| crystal | case | theory | remark | result |
|---|---|---|---|---|
| Sb substituting for Si at the Σ3 (112)[1-10] symmetric tilt grain boundary in fluorite CoSi2 | one solute atom per 1.04 nm² | r2SCAN | not checked against measurements | solute segregation energy to the energetically preferred site from a substitutional site in bulk CoSi2 (negative if bound) -0.68 eV |
| P substituting for Co at the coincidence interface of Si-terminated CoSi2(111) with N-terminated WC-type TaN(0001) | solute substitution for Co at a distance of 1.8 Å from the interface plane, one solute per 0.86 nm², 7:12 surface-cell coincidence, 10.9° rotation, strain on TaN -2.2% and -2.2% | r2SCAN | not checked against measurements; an idealized interface, with no sites tried inside the TaN; a lower structure may exist; the clean interface may be only metastable | energy of the segregated solute minus that of the solute on a substitutional site in bulk CoSi2 0.15 eV |